DFT results

DFT (r2SCAN) predicts that an O atom (bonded to 1 In, 1 Ga and 1 Zn; 3.05 Å from the defect) at an O vacancy (charge 0; the missing O was bonded to 1 In and 2 Ga; nearest metals Ga at 1.6 Å, Ga at 1.6 Å, In at 2.1 Å, Zn at 3.2 Å and In at 3.2 Å) in amorphous phase of In-Ga-Zn-O with 2:1:1 cation stoichiometry (remark: not checked against measurements; a learned potential made the glass; with the core hole its sign may differ) has an initial-state O 1s binding-energy shift (relative to its element's mean in the defect-free film) of -0.05 eV and an initial-state O 1s binding-energy shift (relative to the same atom without the defect) of -0.18 eV.